formula	symmetry	theory	result
BaGeIn	C2/m	r²SCAN	density of states within about 0.2 eV of the Fermi level 0.126 states/eV per atom
CaO₃Pb	C2/m	r2SCAN+rVV10	formation energy -1.9 eV/atom